{"formula": "SrCa2S3", "sg": "P-3m1", "xc": "GGA-PBEsol", "harmonic average of the effective mass of holes over crystal directions [m0]": 0.478, "G_Hill [GPa]": 38.79, "VRH Young's modulus [GPa]": 95.29, "C11 [GPa]": 106.7, "C12 [GPa]": 30.26}
{"formula": "Mg2CdHgZnS5", "sg": "Cm, no. 8", "xc": "BLYP+D3(BJ)", "remark": "doubtful", "harmonic average of the effective mass of holes over crystal directions [m0]": 0.511}
{"formula": "K3TeO4Cl", "sg": "P-43m, no. 215", "xc": "MVS", "remark": "doubtful", "harmonic average of the effective mass of holes over crystal directions [m0]": 8.788}
{"formula": "LiMgTeI", "sg": "R3m, no. 160", "xc": "PBEsol+D3(BJ)", "harmonic average of the effective mass of holes over crystal directions [m0]": 0.475}